DFT results

Formula; Symmetry; Case; Theory; Result; lab value
Cs6CdIn6Sn6; R-3; -; HSE; "theoretical least direct gap 0.99 eV; theoretical band gap with spin-orbit coupling 0.97 eV"; -
Ba2InAsO6; Fm-3m, no. 225; -; r²SCAN; energy of formation -2.3 eV/atom; -
Ti2MnNi3Sb3; Amm2; -; r²SCAN; energy of formation -0.3 eV/atom; -
CuHg2InS4; I-42m; -; HSE; theoretical band gap 0.8 eV; -
Ta6InSb; Pm-3, no. 200; (100) surface plane; GGA-PBEsol; work function 4.3 eV; -
Na2MoO4; Fd-3m, no. 227; -; DD-r²SCANH with spin-orbit coupling; theoretical band gap 8.0 eV; optical gap = 4.57 eV (absorption edge from [F(R)hv]^2 plot, UV-Vis diffuse reflectance)
PtGe3O8; Cmmm, no. 65; -; HSE; theoretical band gap 3.2 eV; -
FeMo2O4; I4_1/amd, no. 141; -; r²SCAN+U; theoretical least direct gap 2.60 eV; -